Computed values

| Crystal | Space group | System | Theory | Remark | Result | experimental value |
|---|---|---|---|---|---|---|
| ZrNbO4 | C2/m, #12 | - | PBEsol | - | volume 13.8 Å³/atom | - |
| TaMoS3Te | Pm, #6 | Cl_{S} (site 1 of 6), site fraction 1/12 | r2SCAN | doubtful: it includes the strain energy of another functional's geometry | substitution energy 0.61 eV | - |
| CaTl3 | Pm-3m | (311) surface, 4.3 Å film | HSE06 | - | calculated band gap 0.00 eV | bulk CaTl3 (Pm-3m): band gap 0 eV (a metal, no gap) |
| KIrS2 | - | (11-20)-oriented slab, thickness ≈ 11 Å, indices referred to the ordered cell, Rb substituted for the outermost K | HSE06 | - | electron affinity 2.16 eV | - |
| MgHfPd2 | Cmmm | - | r2SCAN | - | density of states within about 0.4 eV of the Fermi level 0.536 states/eV per atom | - |
| Ti3CoPd2 | P4/mmm | - | PBEsol | - | formation energy -0.50 eV/atom | - |
| Heusler MnCo2Ge | - | Zn_{Ge}, site fraction 1/8 | N12 | doubtful: it includes the strain energy of another functional's geometry | substitution energy 1.02 eV | - |
| RuCo6Zn | P4/mmm, #123 | - | r2SCAN | - | density of states within about 0.4 eV of the Fermi level 0.820 states/eV per atom; spin polarisation near the Fermi level -46.43 %; largest spin moment on one atom 1.897 μB | - |
| Zr2Ti2Nb2Ni9 | P1 | - | HSE06 | doubtful: it includes the strain energy of another functional's geometry | energy of mixing from Ti2Nb4Ni9 and Zr4Ti2Ni9 in the Cm structure 11.30 meV/atom | - |
| ScHf2Zr4 | R-3m, #166 | - | r²SCAN+SOC | - | density of states within about 0.2 eV of the Fermi level 0.922 states/eV per atom | - |
| Sr3CoZnO6 | R-3c | Ga substituting for Zn, 1 in 4 | PBEsol | - | substitution energy -1.67 eV | - |
| NaTlCdTe2 | C2/m, #12 | neutral V_{Tl}, cell size N_atoms = 30 | rev-vdW-DF2 | - | calculated widest gap near the Fermi level 1.056 eV; calculated gap between filled and empty levels 0.000 eV | - |
| RbCrCl3 | C2/c, #15 | Bi_{Cr} (site 2 of 2), site fraction 1/8 | MACE-MPA-0 (machine-learned potential) | not the ground state | substitution energy 1.03 eV | - |
| SrCoNiP2 | I-4m2 | (100) surface, 7.6 Å film | PBEsol | - | work function 3.91 eV | - |
| TiCoGa2 | - | (001)-oriented slab, thickness ≈ 9 Å, indices referred to the ordered cell, Si substituted for the outermost Ga | rMS-RPBEl | - | density of states within about 0.2 eV of the Fermi level 0.701 states/eV per atom | - |
| Co2AgCu2Al5 | Cm | (010) surface, 4.0 Å film | HSE06 | doubtful: it includes the strain energy of another functional's geometry | surface energy 1.48 J/m2 | - |